compound; symmetry; method; electron effective mass m* [mₑ]
monoclinic NaPb₂IO₆; P2₁/c; r²SCAN; 2.00
monoclinic RbAu(SeO₄)₂; C2/m; r²SCAN; 2.00
monoclinic Ca₂FeMoO₆; C2/m; r2SCAN+U; 1.70
triclinic C₉H₁₂N₆OS; P-1; r2SCAN+rVV10; 2.90
trigonal NaAcRuH₆; P3m1; r²SCAN; 0.72
trigonal TlGaUBr₆; P-31c; r2SCAN+U; 26.00
monoclinic Rb₂Ag₂PdCl₆; C2/m; r2SCAN+rVV10; 3.70
Cs4CeY3S8; R-3m; r2SCAN+rVV10; 0.56
cubic LiGdAuAl; F-43m; r²SCAN; 0.50
V(SO4)2; P1; r2SCAN+U; 6.50
Cs3RbW2S8; P-3m1; r2SCAN+rVV10; 1.60
LaGdHf2O7; Imma; r²SCAN; 11.00
monoclinic TiOS; P2₁/m; r2SCAN+rVV10; 2.10
monoclinic AgBSe₂; Cm; r2SCAN+rVV10; 0.27
tetragonal ordered LiHf₀.₅Ti₀.₅RhSn; P-4m2; r²SCAN; 2.30
orthorhombic Ba₂TmInSe₅; Cmc2₁; r2SCAN+rVV10; 0.27
ZnTi2(PO4)3; R-3c; r2SCAN+U; 19.00
tetragonal TlInF₃; I4/mmm; r²SCAN; 0.96
monoclinic K₂Sc₂PaS₆; C2/m; r2SCAN+rVV10; 1.50
monoclinic Ac₂(CN₂)S₂; C2/m; r²SCAN; 1.20
monoclinic TlTaSBr₄; C2; r2SCAN+rVV10; 1.50
trigonal TlZnCrF₆; P312; r2SCAN+U; 2.50
tetragonal Cs₄FeSe₄; P4₂/nmc; r2SCAN+rVV10; 3.10
tetragonal Li₂BaCl₄; I-42d; r2SCAN+rVV10; 0.47
monoclinic ordered In₀.₅Al₀.₅Cl₃; C2; r2SCAN+rVV10; 1.20
trigonal FrCu₃SeS; P3m1; r2SCAN+rVV10; 0.55
triclinic BiTaO₄; P-1; r²SCAN; 1.40
orthorhombic RbAlTiO₄; Pna2₁; r²SCAN; 6.40
C21H16OS; P-1; r2SCAN+rVV10; 4.90
Rb2UBr5F; Cm; r2SCAN+U; 16.00
C3H5N5O; P21/c; r2SCAN+rVV10; 1.60
monoclinic AgBiS₂; C2/c; r²SCAN; 0.52